formula  space group  case  theory  result
Fe₂BaF₈  C2  neutral Vac_F defect (site 2 of 4), cell size N_atoms = 33  HSE06  calculated widest gap near the Fermi level 1.784 eV; calculated gap between filled and empty levels 0.134 eV; net spin moment of the cell 1 μB; largest spin moment on one atom 4.223 μB
ThPbI6  P-31c  Te substituting for I, 1 in 24  N12  calculated widest gap near the Fermi level 1.630 eV; calculated gap between filled and empty levels 0.324 eV